compound, case, theory, remark, C_Q(¹⁷O) [MHz]
a-In–Ga–Zn–O with cation ratio In:Ga:Zn = 2:1:2, "O atom (bonded to 1 In, 1 Ga and 1 Zn; 3.75 Å from the defect) at interstitial H (charge -1; as a hydroxyl; nearest metals Zn at 2.3 Å, Ga at 2.5 Å, Ga at 2.5 Å, Zn at 2.6 Å and Zn at 2.8 Å)", HSE06 on r²SCAN geometries, "such values missed their lab check; a learned potential made the glass; metals trap two of the electrons, and in HSE06 such forms are almost never as stable as charge +1", 4.39